First-principles data

Pr2BiTe [I41/amd]; r²SCAN+rVV10 (remark: 4f moments left out); magnetic moment per atom 0.00 Bohr magnetons per atom
Ge4 Pd4 Sc3 [Immm]; r²SCAN+rVV10; magnetic moment per atom 0.00 Bohr magnetons per atom
DyZn5 [P6/mmm]; r2SCAN (remark: 4f moments left out); magnetic moment per atom 0.00 Bohr magnetons per atom
ZnInCl3 [P1]; r2SCAN; magnetic moment per atom 0.00 Bohr magnetons per atom
TiGe2 [Cmcm]; r2SCAN; magnetic moment per atom 0.00 Bohr magnetons per atom
Fe2 O7 Ti2 [C2/m]; r²SCAN+U; magnetic moment per atom 0.00 Bohr magnetons per atom
weberite-type La3TaO7; r²SCANh; magnetic moment per atom 0.00 Bohr magnetons per atom
Li4 O5 U1 [I4/m]; r2SCAN; magnetic moment per atom 0.00 Bohr magnetons per atom